Calculated properties

r²SCAN molecular dynamics gives the recoil ejection of Hf from the surface of clean (-111) surface of monoclinic HfO$_{2}$ (kick 50° from the outward normal at a random open azimuth to the Hf atom, which has 6 Hf-O bonds to the surface and lies 0.91 Å below the highest atom, 1.31 nm² cell at 0 K, one trajectory after a recoil of 37.87 eV, the departing fragment being the kicked atoms with any ligands that hung on them, less any that have broken away) a fragment rise at 12.81 fs of 0.52 Å, a fragment rise at 25.45 fs of 1.00 Å, a fragment rise at 39.56 fs of 1.50 Å, a fragment rise at 55.5 fs of 2.01 Å, a fragment rise at 73.73 fs of 2.53 Å and a fragment rise at 91.53 fs of 3.02 Å.